Simulation summary

DFT-r2SCAN predicts that the (100) surface of La₃Cu₃BiSb₃ (lanthanum copper bismuth antimonide) (C2, No. 5) (remark: may be polar) has a surface energy of 1.02 J/m². DFT-r2SCAN gives the (001) surface of LuTiTaO₆ (lutetium titanium tantalum oxide) (Pnc2, No. 30) a surface energy of 1.31 J/m². DFT-r2SCAN predicts that the (011̄5) surface of CaGa₃N₃ (calcium gallium nitride) (R3m, No. 160) (remark: may be polar) has a surface energy of 1.28 J/m². DFT-r2SCAN gives the (210) surface of Hg₂AuPO₄ (Pbam, No. 55) a surface energy of 0.51 J/m². r2SCAN+rVV10 predicts that the (112̄0) surface of NaPrSnS₃ (sodium praseodymium tin sulfide) (P3m1, No. 156) has a surface energy of 0.78 J/m². r2SCAN+rVV10 gives the (107) surface of YBiZrO₄Cl₂ (I4mm, No. 107) a surface energy of 0.78 J/m². r2SCAN+rVV10 predicts that the (102) surface of Sc2Ge2O7 (P43212) has a surface energy of 1.45 J/m². DFT-r2SCAN gives the (101) surface of Ti₄NbC₃N₂ (C2/m, No. 12) a surface energy of 1.64 J/m². DFT-r2SCAN predicts that the (100) surface of IrV₇O₁₆ (iridium vanadium oxide) (Imm2, No. 44) has a surface energy of 0.66 J/m². DFT-r2SCAN gives the (203) surface of Li₃InP₂ (lithium indium phosphide) (P4₂/nmc, No. 137) a surface energy of 0.60 J/m². DFT-r2SCAN gives the (100) surface of Co-Zn-In compound CoZnIn₂ (P4₂/mnm, No. 136) (non-spin-polarized) a surface energy of 1.15 J/m². DFT-r2SCAN predicts that the (101̄1) surface of Ba₃AgHgSb₃ (barium silver mercury antimonide) (P6̄, No. 174) has a surface energy of 0.54 J/m². r2SCAN+rVV10 predicts that the (010) surface of Hg₂Zn₃Se₃ (mercury zinc selenide) (Pmm2, No. 25) has a surface energy of 0.31 J/m². DFT-r2SCAN gives the (5̄22) surface of CuAl₂Si₂As₅ (P1, No. 1) (remark: may be polar) a surface energy of 0.83 J/m². DFT-r2SCAN predicts that the (100) surface of ThCoSb (thorium cobalt antimonide) (F4̄3m, No. 216) (non-spin-polarized) has a surface energy of 1.15 J/m². DFT-r2SCAN gives the (301) surface of Zn3Be2S5 (P21) a surface energy of 0.53 J/m². DFT-r2SCAN predicts that the (010) surface of PbGe₅O₁₂ (P2, No. 3) (remark: may be polar) has a surface energy of 1.18 J/m². r2SCAN+rVV10 gives the (010) surface of NaBeB₄ (sodium beryllium boride) (Cmcm, No. 63) a surface energy of 1.18 J/m². DFT-r2SCAN gives the (001) surface of Nb2V2C3 (C2/m) a surface energy of 2.38 J/m². DFT-r2SCAN gives the (001) surface of HfTi2O (Cmmm) a surface energy of 2.53 J/m². DFT-r2SCAN predicts that the (103) surface of ordered ZnSb₁.₅As₀.₅ (P4₁, No. 76) (remark: may be polar) has a surface energy of 0.49 J/m². DFT-r2SCAN predicts that the (100) surface of Ba2Si3O6(TeO3)2 (P213) has a surface energy of 0.74 J/m². DFT-r2SCAN predicts that the (122̄) surface of CaNi₂O₄ (calcium nickel oxide) (P2₁/m, No. 11) has a surface energy of 0.81 J/m². DFT-r2SCAN predicts that the (010) surface of KCaH₃ (potassium calcium hydride) (Pnma, No. 62) has a surface energy of 0.38 J/m².